Calculated properties

With r2SCAN meta-GGA, we obtain for Mo (bcc) sigma-5 (210)[001] symmetric tilt boundary containing Bi (substituting on the most compressed Mo site, one solute atom per 0.89 nm²) (remark: this method missed its lab check) a segregation energy relative to a substitutional site in bulk Mo (negative = favorable segregation) of -0.72 eV.